Calculated properties

[r2SCAN+rVV10] single Al adatom at a close-packed step on the Mo(110) surface (remark: the slab's magnetism may be an artefact): distance to the nearest Mo atom (at the step's foot) = 2.60 Å, Bader charge (at the step's foot) = 0.51 e, magnitude of its Hirshfeld spin moment (at the step's foot) = 0.00 μB